RPBE gives the jump of one solute Zn atom into a neighboring Ru vacancy in Ru (space group P63/mmc) (2.64 Å jump with fractional vector 0.33, 0.67, 0.5) (remark: not checked against measurements) an activation barrier for the jump of 0.81 eV.
DFT-r2SCAN predicts that the vacancy-mediated jump of one Si solute atom into an adjacent vacant W site in W (space group Im$\bar{3}$m) (2.74 Å hop along (0.5, 0.5, 0.5) in fractional coordinates) (remark: not checked against measurements) has an activation barrier for the jump of 0.36 eV.
DFT-PBEsol predicts that a single Ni self-diffusion hop by the vacancy mechanism in Ni$_2$Si (space group Pnma) (Ni(4c) → Ni(4c), d = 2.54 Å, jump vector (-0.29, -0.5, 0.15) in units of a, b, c, nearest neighbor Si at 2.32 Å from the initial site and 2.29 Å from the final site) (remark: not checked against measurements) has an activation barrier for the jump of 1.04 eV and a backward hop barrier of 0.97 eV.
DFT-r2SCAN gives a single Si self-diffusion hop by the vacancy mechanism in NbSi$_2$ (space group P6$_2$22) (2.64 Å hop along (0.32, 0.63, 0) in fractional coordinates) (remark: not checked against measurements) an activation barrier for the jump of 0.65 eV.
RPBE gives a single Zr self-diffusion hop by the vacancy mechanism in Al$_3$Zr$_4$ (space group P6/mmm) (Zr(2e) → equivalent Zr(2e), d = 2.58 Å, jump vector (0, 0, 0.48) in units of a, b, c) (remark: not checked against measurements; not relaxed in its magnetic state) an activation barrier for the jump of 0.14 eV.
RPBE gives the V solute–vacancy exchange jump into a neighboring Rh site of Rh (space group Fm$\bar{3}$m) (2.69 Å hop along (0, 0.5, 0.5) in fractional coordinates) (remark: not checked against measurements; not relaxed in its magnetic state) an activation barrier for the jump of 1.48 eV.
DFT-PBEsol gives the vacancy-mediated jump of one Fe solute atom into an adjacent vacant Ag site in Ag (space group Fm$\bar{3}$m) (2.9 Å hop along (0, 0.5, 0.5) in fractional coordinates) (remark: not checked against measurements) an activation barrier for the jump of 0.71 eV.
DFT-PBEsol gives a single Al self-diffusion hop by the vacancy mechanism in TaAl$_3$ (space group I4/mmm) (2.71 Å hop from the Al 4d site to a symmetry-equivalent site, Δr = (-0.5, -0.5, 0) in fractional coordinates, D022 phase) (remark: not checked against measurements) an activation barrier for the jump of 0.57 eV.
DFT-r2SCAN predicts that a single Si self-diffusion hop by the vacancy mechanism in ZrSi$_2$ (space group Cmcm) (2.39 Å hop between symmetry-equivalent Si sites (Wyckoff 4c, shortest bond Si–Si 2.39 Å), jump vector (0, -0.1, -0.5) in fractional coordinates) (remark: not checked against measurements) has an activation barrier for the jump of 0.36 eV.
DFT-r2SCAN predicts that a single Al self-diffusion hop by the vacancy mechanism in Mo$_3$Al$_8$ (space group C2/m) (Al(4i) → equivalent Al site, each with nearest neighbor Al at 2.68 Å, jump distance 2.71 Å, fractional displacement (0.26, 0, -0.08), cell angle β = 101°) (remark: not checked against measurements) has an activation barrier for the jump of 0.56 eV.
RPBE gives the jump of one solute Si atom into a neighboring Mo vacancy in Mo (space group Im-3m) (2.73 Å jump with fractional vector 0.5, 0.5, 0.5) (remark: not checked against measurements) an activation barrier for the jump of 0.39 eV.
RPBE gives a single Nb self-diffusion hop by the vacancy mechanism in NbAl$_3$ (space group I4/mmm) (D0_22 (tI8) polymorph, migration path of 3.83 Å, initial-to-final site vector (-1, 0, 0) in crystal coordinates) (remark: not checked against measurements; another atom leaves its site on the way) an activation barrier for the jump of 6.90 eV.